Simulation summary

- ScNiZn3 [Pm-3m, #221], neutral zinc antisite on the nickel site, 30-atom cell, from the pure elements: LDA (remark: doubtful: it includes the strain energy of another functional's geometry) defect formation enthalpy ΔH_f 0.0 eV
- Sr2SnO4 [P42/ncm], Mo substituting for Sn, 1 in 4: r2SCAN+rVV10 total spin moment per cell 2 Bohr magnetons
- CsHIF7 [P-1, #2], (100) surface, 10.2 Å film: HSEsol+SOC ionization energy 8.6 eV
- YRh3Cu2 [P6/mmm, #191]: HSE06 electronic density of states near the Fermi level (within about 0.4 eV) 0.647 states/eV per atom
- Ca2PbI6 [P-31m, #162], 2D sheet, 3 layers: r2SCAN E_vac − E_CBM 2.9 eV
- ZrNbMoIr [F-43m], Sn substituting for Nb, 25% Sn: LDA electronic density of states near the Fermi level (within about 0.4 eV) 0.456 states/eV per atom
- YMnPdSi2 [I-4m2, #119], (100) surface, 4.0 Å film: HSE06 electronic density of states near the Fermi level (within about 0.2 eV) 0.275 states/eV per atom, largest single-site spin moment (m_max) 4.266 Bohr magnetons
- ordered Mg0.2Hg0.8S0.2Te0.2Se0.6 [Pm, #6]: r2SCAN ρ_calc 6.891 g/cm^3, avg. NN distance r_NN 2.629 angstrom, unit-cell edge length a 7.592 angstrom, b 4.366 angstrom, cell length c 17.96 angstrom, β (conventional cell) 98.18 degrees
- HfTiCu [P4/nmm, #129], (001) surface, 10.6 Å film: PBEsol work function 4.2 eV
- YScZn6 [P4/mmm, #123], neutral zinc vacancy defect (next to 2 Sc, 4 Y and 8 Zn), 32-atom cell: r2SCAN electronic density of states near the Fermi level (within about 0.4 eV) 0.305 states/eV per atom
- Fe5Co3 [I4/mmm], (100) surface, 5.9 Å film: WC net magnetization 2.4 μ_B/atom
- Pd3CuGa2 [Ibam, #72], (010) surface, 13.1 Å film: HSE06 theoretical band gap E_g 0.0 eV